compound, system, functional, remark, ¹⁷O QCC (C_Q) [MHz], EFG tensor asymmetry
InGaZnO₄ in a low-density amorphous state at 4.75 g/cm³, "O atom (bonded to 3 In and 1 Zn at 1.99 to 2.19 Å), defect-free, quenched sample 6", r²SCAN, such values missed their lab check; a learned potential made the glass, 2.74, 0.34